At the PBEsol level, cubic ReFe2Al (F-43m, #216) shows a density of states within about 0.2 eV of the Fermi level of 0.914 states/eV per atom, a mean Fermi velocity of 2.131 10⁵ m/s, a spin polarisation near the Fermi level of -9.13 %, a shear modulus (Hill average) of 82.70 GPa, a Young's modulus (Hill average) of 221.2 GPa and an elastic constant C11 of 274.6 GPa.
At the HSE06 level, V4TiC5 (R-3m) (+2% biaxial strain in the (0001) plane, other dimensions held) shows a density of states within about 0.2 eV of the Fermi level of 0.234 states/eV per atom, an energy relative to the unstrained cell of 17.67 meV/atom and a mean in-plane stress, positive in tension of 15.15 GPa.
According to HSE06, orthorhombic HfTi2Ga4 (Immm, #71) (P = 8 GPa) has a density of states within about 0.2 eV of the Fermi level of 0.330 states/eV per atom.
According to r²SCAN+rVV10, tetragonal NbCrN (P4/nmm, #129) (+1% uniaxial deformation along [110]) has a density of states within about 0.2 eV of the Fermi level of 0.370 states/eV per atom.
According to r2SCAN, AuCu3-type YSn3 has a density of states within about 0.2 eV of the Fermi level of 0.522 states/eV per atom, a mean Fermi velocity of 7.785 10⁵ m/s, a shear modulus (Hill average) of 17.95 GPa, a Young's modulus (Hill average) of 49.19 GPa, an elastic constant C11 of 75.03 GPa and an elastic constant C12 of 57.37 GPa.
According to optB88-vdW, tetragonal RuIr6Ni (P4/mmm, #123) has a density of states within about 0.2 eV of the Fermi level of 1.030 states/eV per atom.
At the r2SCAN level, B2 PdCu (Pm-3m) (remark: doubtful: the average over energy may be far from the value at the Fermi level itself, and can even change the other way) shows a density of states within about 0.2 eV of the Fermi level of 0.875 states/eV per atom.
According to LDA (VWN), cubic Mg2CdH6 (Fm-3m, #225) has a density of states within about 0.2 eV of the Fermi level of 0.116 states/eV per atom.
At the r2SCAN level, Au2In4Sn (I4mm) (-3.6% uniaxial strain along [001]) shows a density of states within about 0.2 eV of the Fermi level of 0.423 states/eV per atom, an energy relative to the unstrained cell of 3.365 meV/atom and a uniaxial stress, positive in tension of -1.065 GPa.
At the MVS level, Al4GaN4As (I-4m2) shows a density of states within about 0.2 eV of the Fermi level of 0.091 states/eV per atom.
According to TM, rhombohedral Ti3MoCo4 (R-3m, #166) (remark: doubtful) has a density of states within about 0.2 eV of the Fermi level of 0.785 states/eV per atom, a spin polarisation near the Fermi level of -30.18 % and a largest spin moment on one atom of 1.383 μB.
According to LAK, KNi2Sb2P2 (Immm) (+4.5% shear strain between [010] and [001]) has a density of states within about 0.2 eV of the Fermi level of 0.390 states/eV per atom.
According to PBEsol, cubic Nb6MnIn (Pm-3, #200) has a density of states within about 0.2 eV of the Fermi level of 0.675 states/eV per atom, a shear modulus (Hill average) of 78.25 GPa, a Young's modulus (Hill average) of 206.3 GPa, an elastic constant C11 of 359.6 GPa, an elastic constant C12 of 103.3 GPa and an elastic constant C44 of 55.61 GPa.
At the vdW-DF2 level, orthorhombic RuOCl2 (Immm, #71) (P = 6 GPa) shows a density of states within about 0.2 eV of the Fermi level of 0.275 states/eV per atom and a mean Fermi velocity of 6.532 10⁵ m/s.
At the AM05 level, hexagonal Nb4GaC2P (P-6m2, #187) (P = 4.5 GPa) shows a density of states within about 0.2 eV of the Fermi level of 0.367 states/eV per atom.
At the MS0 level, rhombohedral V2Cr3Ru (R-3m, #166) shows a density of states within about 0.2 eV of the Fermi level of 0.994 states/eV per atom, a spin polarisation near the Fermi level of 19.20 % and a largest spin moment on one atom of 0.878 μB.
At the r2SCAN level, LaPdPb (P-6m2) (on the lattice of LaPdGa) shows a density of states within about 0.2 eV of the Fermi level of 0.615 states/eV per atom and a mean Fermi velocity of 4.211 10⁵ m/s.
According to LDA, hexagonal Ti6SiC2 (P-6, #174) has a density of states within about 0.2 eV of the Fermi level of 0.546 states/eV per atom.
According to PBEsol+SOC, orthorhombic YPtMn (Pmma, #51) (fixed YNiMn cell) has a density of states within about 0.2 eV of the Fermi level of 0.748 states/eV per atom.
According to mBEEF, orthorhombic ordered Ge0.5Si3.5C (Imm2, #44) has a density of states within about 0.2 eV of the Fermi level of 0.072 states/eV per atom.
According to PBEsol, tetragonal TiNi4Al5 (P4/mmm, #123) (biaxially strained by +2% in the (001) plane) has a density of states within about 0.2 eV of the Fermi level of 0.499 states/eV per atom, an energy relative to the unstrained cell of 6.345 meV/atom and a mean in-plane stress, positive in tension of 3.990 GPa.
At the r2SCAN level, cubic TaRuPd4 (F-43m, #216) (fixed TaRuNi4 cell) shows a density of states within about 0.2 eV of the Fermi level of 0.753 states/eV per atom, a shear modulus (Hill average) of 227.6 GPa, a Young's modulus (Hill average) of 614.2 GPa, an elastic constant C11 of 946.7 GPa, an elastic constant C12 of 544.7 GPa and an elastic constant C44 of 247.3 GPa.
At the PBEsol level, orthorhombic Sn3SiC (Ima2, #46) (remark: doubtful) shows a density of states within about 0.2 eV of the Fermi level of 0.299 states/eV per atom.
At the r²SCAN+SOC level, Nb2SiC (P63/mmc) (on the lattice of Nb2AlC) shows a density of states within about 0.2 eV of the Fermi level of 0.540 states/eV per atom.